r2SCAN gives C15b MgYNi4 a volume of 13.9 Å³ per atom.